First-principles data

Formula	Space group	Functional	Largest spin moment within a sphere [μB]	Mean spin splitting in the top 1 eV of filled states [eV]	Mean spin splitting in the bottom 1 eV of empty states [eV]	Best other order less best altermagnet [meV per magnetic atom]
Na2PbNpO6	P21/c, no. 14	DFT (r2SCAN)	1.01	0.014	0.009	-0.1